r2SCAN+rVV10 gives AgAu3In2Y2 [#115] (remark: doubtful: it includes the strain energy of another functional's geometry) a ΔE_mix vs. Fm-3m YAg2In and Fm-3m YAu2In of -6.607 meV per atom.